According to r2SCAN, the (010) facet of ordered TiSi0.5Ge0.5 in #12 (5.5 Å thick) has an electronic DOS in a window of about ±0.2 eV centered on the Fermi energy of 0.815 states/eV per atom. At the PBE level, the (110) facet of BiLiPd2 in #225 (4.6 Å thick) shows an electronic DOS in a window of about ±0.2 eV centered on the Fermi energy of 0.407 states/eV per atom.